DFT results

orthorhombic TaV2Si6 in C222, neutral Vac(Ta) center, calculated in a cell of 36 atoms | HSEsol | density of states within about 0.4 eV of the Fermi level: 0.287 states/eV per atom